Computed values

Q: What does r2SCAN give for Mg3Cd2Be2ZnS8 (P2)?
A: The cell volume per atom is 20.5 Å^3/atom.

Q: What does r2SCAN+D3(BJ)-ATM give for a two-dimensional crystal of ordered Sb2S1.5Te1.5 (Cm) (2-layer)?
A: The calculated direct band gap is 0.468 eV.

Task: estimate the r2SCAN result for Te-site P (next to 3 Mo) in ordered W0.5Mo0.5Te2 (P-6m2) (1 of 16 replaced) (remark: doubtful: the moment doesn't fit the electron count, so bands are partly filled on this k-mesh).
Answer: calculated gap between the highest occupied and lowest unoccupied levels 0.000 eV

Q: What does PET-MAD-S 1.6 (machine-learned potential) give for AlMg3 (P63/mmc)?
A: The cell volume per atom is 20.5 Å^3/atom.

Task: estimate the PBE result for Zn-site In in ordered Mg0.8Zn0.2O (R-3m) (1 of 4 replaced).
Answer: calculated maximum gap around the Fermi energy 2.699 eV and calculated gap between the highest occupied and lowest unoccupied levels 0.000 eV

Q: What does PBEsol give for K2BrCl (P4/mmm)?
A: The εs is 5.7.

Q: What does HSE06 give for the (11-20) surface of In3NP2 (P3m1) (3.9 Å film)?
A: The IP is 6.01 eV.

Task: estimate the PW91 result for an ordered Ge0.25Si0.75(11-20) slab (R3m) (H-passivated thin film, t = 7.8 Å).
Answer: electron affinity χ 3.53 eV

Experimentally, bulk As2Se3 (P21/c) has a band gap of 1.8 eV.
Task: estimate the PBE+D3(BJ) result for a two-dimensional crystal of diarsenic triselenide (P21/c) (layer number N = 1).
Answer: calculated electronic band gap 1.45 eV

Q: What does PBEsol give for Sc substituting for Ca in CaIn2O4 (I41/amd) (1 in 4)?
A: The substitution energy is -0.23 eV.

Task: estimate the PBEsol result for a film with its surfaces parallel to the (0001) planes of Ni2Al3 (≈10 Å thick, Al → Pt substitution at the outermost Al sites).
Answer: workfunction 4.61 eV

Q: What does AM05 give for C-site N in ordered Hf0.5Ti0.5C (R-3m) (1 of 14 replaced)?
A: The density of states within about 0.4 eV of the Fermi energy is 0.166 states/eV per atom.

Q: What does LDA give for O-site N in copper indium oxide (P63/mmc) (with 6.25% nitrogen) (remark: doubtful)?
A: The total spin moment ms of the cell is 1 μ_B.

Task: estimate the SevenNet-l3i5 (machine-learned potential) result for Sb substituting for Ge in Cd2SnGeO6 (R3) (1 in 4).
Answer: substitution energy 0.43 eV

Q: What does HSE06@PBE give for a Cd2CaSb2(10-11) slab (P-3m1) (thickness t = 7.1 Å)?
A: The IP is 4.77 eV.

When CoSi (P213) is measured, the work function is 4.87 eV (polycrystal).
Task: estimate the PBEsol result for a B20 cobalt monosilicide(001) slab (thickness t = 8.8 Å).
Answer: workfunction 4.59 eV